Calculated properties

formula, symmetry, case, functional, remark, average volume per atom [A^3/atom]
hafnium disulfide, R-3m, -, optB88-vdW, -, 22
CaLaPd2As2, P-3m1, [11-20] axis strained uniaxially by +2.4%, PET-OMat-S (machine-learned potential), -, 22
Y2ZrC3, I4/mmm, -, DFT (r2SCAN), -, 15
Al4GeAs2Se, I-42m, -, DFT (PBEsol), doubtful: two programs disagree under PBEsol, 23
WMoNiAl, F-43m, -, HISS, -, 14
Ca4Au4As3P, Cm, -, DFT (r2SCAN), doubtful, 22
LiCaTeI, R3m, -, DFT (PBEsol), -, 39
RaPbSO6, P312, -, DFT (LDA), -, 15
ordered Hf0.75Zr0.25S2, Pm, -, r2SCAN+D3(BJ), -, 23
In3S, R-3m, -, PET-OMAD-S (machine-learned potential), -, 24
ZrTiAu, I4mm, -, PET-OMat-S (machine-learned potential), -, 19
SrZnPtO4, P2/m, -, OFR2, -, 14